r2SCAN+rVV10 run on MnAu2Ag6 (C2/m) (remark: doubtful) finished: spin polarization around the Fermi energy = -14.78 %
r²SCAN run on Fe3Pt4Ni (Pmma), substitutional Cu on the Fe site (site 2 of 3), 1 in 12 finished: spin polarization around the Fermi energy = -47.57 %, total magnetic moment per cell = 45.49 Bohr magnetons, largest local spin magnetic moment μ_spin = 3.412 Bohr magnetons
HSE run on Ca2CuFeO3Se (P4/nmm), (100) surface, 5.7 Å film (remark: doubtful) finished: spin polarization around the Fermi energy = -74.30 %
HISS run on RhPt2Zn (R-3m), (10-10) surface, 7.9 Å film (remark: doubtful) finished: spin polarization around the Fermi energy = -21.31 %